{"compound": "orthorhombic HfTi2VO8", "space_group": "C222, No. 21", "method": "LDA", "remark": "doubtful: it includes the strain energy of another functional's geometry", "ΔEf [eV atom⁻¹]": -3.46}
{"compound": "tetragonal Ba2Sr2Zn", "space_group": "I4/mmm, No. 139", "method": "PET-MAD-S 1.6 (machine-learned potential)", "ΔEf [eV atom⁻¹]": -0.08}
{"compound": "hexagonal CoS", "space_group": "P63/mmc, No. 194", "method": "rSCAN", "remark": "doubtful: it includes the strain energy of another functional's geometry", "ΔEf [eV atom⁻¹]": -0.12, "measured": "CoS (β, P63/mmc): formation enthalpy -0.429 eV/atom (298 K)"}
{"compound": "tetragonal BaBiSe2F", "space_group": "P4/nmm, No. 129", "method": "AM05", "remark": "doubtful: it includes the strain energy of another functional's geometry", "ΔEf [eV atom⁻¹]": -1.85}
{"compound": "orthorhombic Ti6Co5Ni", "space_group": "Immm, No. 71", "method": "r2SCAN+rVV10", "remark": "doubtful: it includes the strain energy of another functional's geometry", "ΔEf [eV atom⁻¹]": -0.41}
{"compound": "rhombohedral TaV2C2", "space_group": "R-3m, No. 166", "method": "PBEsol", "ΔEf [eV atom⁻¹]": -0.55}
{"compound": "monoclinic CaSc2SiO6", "space_group": "Cc, No. 9", "method": "PBEsol", "ΔEf [eV atom⁻¹]": -3.28}
{"compound": "Y2NiZn", "space_group": "P4/mmm", "method": "SevenNet-l3i5 (machine-learned potential)", "ΔEf [eV atom⁻¹]": -0.39}
{"compound": "orthorhombic Cs2PdBi2", "space_group": "Cmcm, No. 63", "method": "HSE06", "ΔEf [eV atom⁻¹]": -0.52}
{"compound": "cubic ordered CoSi1.5Ge0.5", "space_group": "Pn-3m, No. 224", "method": "MS-PBEl", "remark": "doubtful: it includes the strain energy of another functional's geometry", "ΔEf [eV atom⁻¹]": -0.31}
{"compound": "TiNi4Al5", "space_group": "P4/mmm", "method": "LDA", "remark": "doubtful: it includes the strain energy of another functional's geometry", "ΔEf [eV atom⁻¹]": -0.65}
{"compound": "monoclinic GeC2O4", "space_group": "C2/c, No. 15", "method": "LDA", "remark": "doubtful: it includes the strain energy of another functional's geometry", "ΔEf [eV atom⁻¹]": -1.31}
{"compound": "tetragonal ordered HfVSi0.5Ge0.5", "space_group": "I4mm, No. 107", "method": "PET-OMat-S (machine-learned potential)", "ΔEf [eV atom⁻¹]": -0.66}
{"compound": "tetragonal LuZrBi", "space_group": "P4/nmm, No. 129", "method": "HSE06", "ΔEf [eV atom⁻¹]": -0.62}
{"compound": "monoclinic CoAu5", "space_group": "C2/m, No. 12", "method": "PBEsol", "ΔEf [eV atom⁻¹]": 0.13}
{"compound": "HfSnSSe3", "system": "2D slab", "method": "LDA", "remark": "doubtful: it includes the strain energy of another functional's geometry", "ΔEf [eV atom⁻¹]": -0.79}
{"compound": "orthorhombic CrSi2", "space_group": "Fddd, No. 70", "method": "r2SCAN", "ΔEf [eV atom⁻¹]": -0.19, "measured": "CrSi2 (P6222): formation enthalpy -23.1 kcal/mol (298 K)"}
{"compound": "Rb2PbCl4", "space_group": "C2/m", "method": "WC", "ΔEf [eV atom⁻¹]": -1.81}
{"compound": "tetragonal ordered GeS0.8Se0.2", "space_group": "I4/m, No. 87", "method": "WC", "remark": "doubtful: it includes the strain energy of another functional's geometry", "ΔEf [eV atom⁻¹]": -0.28}
{"compound": "triclinic C6H8Tl2O4", "space_group": "P-1, No. 2", "method": "TM", "remark": "doubtful: it includes the strain energy of another functional's geometry", "ΔEf [eV atom⁻¹]": -0.32}
{"compound": "FeCoPd4Mn10", "space_group": "C2/m", "method": "PET-OMat-S (machine-learned potential)", "ΔEf [eV atom⁻¹]": 0.06}
{"compound": "cubic TaPtSi", "space_group": "F-43m, No. 216", "method": "MS-B86bl", "ΔEf [eV atom⁻¹]": -0.32}
{"compound": "C15 HfNi2", "space_group": "Fd-3m", "method": "SevenNet-l3i5 (machine-learned potential)", "ΔEf [eV atom⁻¹]": -0.49}
{"compound": "orthorhombic La3LuCu4Sn2", "space_group": "Amm2, No. 38", "method": "SOGGA", "remark": "doubtful: it includes the strain energy of another functional's geometry", "ΔEf [eV atom⁻¹]": -0.42}